With r2SCAN+rVV10, we obtain for Ce-alloyed polar Pca2₁ HfO2 with Ce on 6.25% of cation sites ((111) film, +3% epitaxial strain, one Hf30Ce2O64 SQS supercell) a mean Bader charge of Ce of 2.42 e, a mean Bader charge of Hf of 2.74 e and a mean Bader charge of O of -1.36 e.